Q: What does DFT (r2SCAN) give for Rb3AlH6 (Fm-3m)?
A: The electron effective mass m* is 0.38 m₀.

Q: What does HISS give for Y3ScO6 (R-3) (-1% uniaxial deformation along [11-20])?
A: The calculated direct band gap is 7.018 eV.

Q: What does LAK give for TiSnS4 (P222_1) (remark: doubtful: it includes the strain energy of another functional's geometry)?
A: The heat of formation is -0.9 eV per atom.

Q: What does DFT (r2SCAN) give for CaCd2ZnS4 (R3m)?
A: The harmonic mean of the directional hole effective masses is 0.663 m₀.